{"formula": "MgV4O10", "sg": "Amm2", "case": "W substituting for V (9-fold site), 1 in 12", "xc": "PBEsol", "substitution energy [eV]": 1.99}